Calculated properties

Formula & System & Method & Remark & Result \\
\hline
non-crystalline In–Ga–Zn oxide with [In]:[Ga]:[Zn] = 3:1:2 & O atom (neighbours In at 2.05 Å (which has 5 O), In at 2.08 Å (5 O), In at 2.20 Å (6 O); 2.98 Å from the defect) at an O vacancy (charge +2; the missing O was bonded to 1 In, 1 Ga and 2 Zn; nearest metals Zn at 2.0 Å, Zn at 2.3 Å, In at 2.6 Å, Ga at 2.6 Å and In at 3.3 Å) & DFT (r2SCAN) & not checked against measurements; a learned potential made the glass; without the cell's charged background, about 0.2 eV higher per unit of positive charge; with the core hole its sign may differ & initial-state contribution to the O 1s binding energy shift from the average over O atoms in the defect-free film -0.25 eV; change in the atom's initial-state O 1s binding energy on introducing the defect 0.45 eV \\
amorphous In-Zn oxide (In:Zn = 2:1) & 10 O atoms (those within 4 Å of the defect) at an O vacancy (charge +2; the missing O was bonded to 3 In and 1 Zn; nearest metals In at 2.1 Å, In at 2.2 Å, Zn at 2.3 Å, In at 2.7 Å and Zn at 3.2 Å) & DFT (r2SCAN) & not checked against measurements; a learned potential made the glass; includes a lasting rearrangement of the glass; without the cell's charged background, about 0.2 eV higher per unit of positive charge & initial-state contribution to the mean oxygen 1s binding-energy shift from the same atoms in the absence of the defect 0.20 eV \\
180° domain wall on (010) in polar orthorhombic (Pca21) HfO2 & with the tetragonal pattern reversed and the polar layers shifted by half a cell, strained across the polar axis by 0% along a and +3% along b & r2SCAN+rVV10 & not checked against measurements & cross-wall polarization change (O staying in its cation tetrahedron) 99.9 μC/cm2; domain-wall expansion (wall-normal) 7 pm \\
gaseous Si(nBu)F3 & name: butyltrifluorosilane & ωB97M-V//ωB97X-D3(BJ) & not checked against measurements & vertical IP 11.38 eV; adiabatic IE 10.26 eV \\
the gas-phase dissociative electron attachment e⁻ + ZnF(NH2) → Zn(NH2) + F⁻ & - & ωB97M-V//ωB97X-D3(BJ) & not checked against measurements & thermodynamic threshold (T = 0 K) 2.07 eV \\
non-crystalline In–Ga–Zn oxide with [In]:[Ga]:[Zn] = 5:1:3 & O atom (bonded to 4 In; to 3 In without the defect; 2.72 Å from the defect) at interstitial H (charge -1; as H on metal; nearest metals In at 1.9 Å, In at 1.9 Å, In at 2.5 Å, In at 2.8 Å and Zn at 3.3 Å) & DFT (r2SCAN) & such values missed their lab check; a learned potential made the glass; usually not the lowest form at this charge & nuclear quadrupole coupling constant C_Q of ¹⁷O 3.63 MHz; η_Q 0.72 \\
CCl3 + F⁺ + 2e⁻ channel in the electron ionization of gas-phase CFCl3 & - & PBE0-D3(BJ)//ωB97X-D3(BJ) & - & thermodynamic threshold (T = 0 K) 21.75 eV \\
bare Mo(110) vs. AlN(0001) with θ(NH2) = 0.75 and θ(NH3) = 0.25 per top Al atom & initial uptake of MoCl5 after the inhibitor butanal (100 Pa; a full layer wherever it stays), partial pressure of the precursor: 10 Pa & transition-state theory on r2SCAN+rVV10 (no better than guessing on published processes) & this method missed its lab check on sticking probabilities; first steps on ideal surfaces, not a film's selectivity; the limits are for a further step that takes 1 s or no time; this approach missed its lab check on selectivity; uptake on AlN is rough; uptake on Mo(110) is rough & minimum log10 ratio of the uptake rate on Mo(110) to that on AlN at 400 °C 0.9; minimum log10 ratio of the uptake rate on Mo(110) to that on AlN at 550 °C -1.6; upper bound on log10 of the uptake-rate ratio, Mo(110) to AlN, at 400 °C 2.1; upper bound on log10 of the uptake-rate ratio, Mo(110) to AlN, at 550 °C 1.8 \\